DFT results

1. beryllium telluride (No. 216), +1% uniaxial strain along [001], other dimensions held: SCAN ΔE vs. the undeformed cell 0.614 meV/atom, applied uniaxial stress (σ > 0 for tension) 1.014 GPa
2. trilithium niobate (No. 139), -1.5% biaxial strain in the (110) plane: PBEsol ΔE vs. the undeformed cell 2.971 meV/atom, ⟨σ_∥⟩ (tension positive) -3.663 GPa
3. Fr2RbH3 (I4/mmm), -3% biaxial strain in the (100) plane: PET-MAD-S 1.6 (machine-learned potential) ΔE vs. the undeformed cell 4.862 meV/atom, ⟨σ_∥⟩ (tension positive) -0.849 GPa
4. AlGaN2 (R3m), -0.8% biaxial strain in the (0001) plane: PBEsol ΔE vs. the undeformed cell 2.058 meV/atom, ⟨σ_∥⟩ (tension positive) -3.818 GPa